Calculated properties

NbP2S6 (P1) by r2SCAN+rVV10 → volume 22 A^3/atom